Computed values

Task: estimate the LAK on r2SCAN geometries result for GaN (P63mc) with Y on 2.78% of the Ga sites (1.2×10²¹ cm⁻³) (periodic array of neutral dopants, at the undoped r2SCAN lattice, no spin-orbit coupling) (remark: not checked against measurements).
Answer: mean energy of the Y d level in the conduction band relative to the VBM 5.65 eV, conduction-band Y d-level bottom (VBM set to zero) 5.42 eV, upper edge of the Y d level in the conduction band relative to the VBM 5.96 eV, Y d-level occupancy (level in the CB) 0.0 % and Y weight (Y d level in CB) 35 %